{"compound": "Sr3Cu2Si4", "space_group": "C2/m, No. 12", "method": "r²SCAN", "G-modulus [GPa]": 44.9, "tensile modulus [GPa]": 110, "Poisson ratio": 0.22, "crystal density [g/cc]": 4.10, "modulus of hydrostatic compression [GPa]": 64.0, "universal anisotropy index A^U": 0.17}